Calculated properties

TASK gives an O vacancy near the interface of amorphous SiO2 on amorphous InGaZnO4 (model 2) (0.5 Å into the amorphous InGaZnO4 from interface 1) (remark: one site in one model; a metastable level in HSE06; the glass itself may hold the carrier; includes a wider rearrangement of the stack; the same calculation in HSE06 missed its lab check) a trap energy E<sub>T</sub> − E<sub>V</sub> for the +1/0 transition, with respect to the a-InGaZnO<sub>4</sub> valence band of 1.70 eV.